GeSi3O8 [C2] / AM05 / theoretical E_gap: 4.53 eV
PbZnS2 [P3m1] / B3LYP / theoretical E_gap: 1.94 eV